According to DFT-HSE06, ordered SnAs$_{0.8}$P$_{0.2}$ in I4/mmm, no. 139 (remark: doubtful: it includes the strain energy of another functional's geometry) has an E$_{form}$ of 0.00 eV/atom. At the DFT-PBEsol level, Ca5Mg in P4/mmm shows an E$_{form}$ of -0.02 eV/atom. According to r²SCAN+rVV10, Nb$_{2}$TiZr$_{3}$Sc$_{2}$C$_{8}$ in C2/m, no. 12 has an E$_{form}$ of -0.89 eV/atom. At the DFT-r2SCAN level, PtAu3In2 in C2/m shows an E$_{form}$ of -0.24 eV/atom. According to PET-OMat-S (machine-learned potential), Ni$_{3}$V$_{2}$ in Cmcm, no. 63 has an E$_{form}$ of -0.18 eV/atom. At the rev-vdW-DF2 level, In2TiSe3 in P21/m shows an E$_{form}$ of -0.73 eV/atom. At the DFT-r2SCAN level, CdNa$_{2}$SiSe$_{2}$S$_{2}$ in C2, no. 5 shows an E$_{form}$ of -0.99 eV/atom. According to DFT (LDA), Ag$_{7}$Cu$_{2}$ in P$\bar{3}$1m, no. 162 (remark: doubtful: it includes the strain energy of another functional's geometry) has an E$_{form}$ of 0.10 eV/atom.